Computed values

La2MnGaO6 (space group R-3, #148) by CHGNet 0.3.0 (machine-learned potential) -> volume 12 A^3/atom
ordered LaSe0.5S1.5 (space group Imm2, #44) by DFT (r2SCAN) -> volume 27 A^3/atom
Mg5STe3Se (space group Cm, #8) by DFT (r2SCAN) -> volume 30 A^3/atom
Y3Cu2Zn4 (space group C2/m) by DFT (PBEsol) -> volume 19 A^3/atom
VAgAl2 (space group P4/mmm) by r2SCAN+D3(BJ)-ATM -> volume 15 A^3/atom
Cu2GeS2Te (space group Imm2, #44) by PET-OMat-S (machine-learned potential) -> volume 21 A^3/atom
B5N4P (space group Imm2) by PET-OMat-S (machine-learned potential) -> volume 7 A^3/atom
Pt3Te2Se (space group R32, #155) by DFT (r2SCAN) -> volume 21 A^3/atom
Ba2Ru2AsPF2 (space group Imma, #74) by PET-MAD-S 1.6 (machine-learned potential) -> volume 20 A^3/atom
Sc2Ag3Ga2 (space group Cmmm) by DFT (r2SCAN) -> volume 18 A^3/atom
CoNiPt2Se8 (space group P1) by r2SCAN+rVV10 -> volume 19 A^3/atom
Pt4S3Se5 (space group Pm) by HSE06+D3 -> volume 20 A^3/atom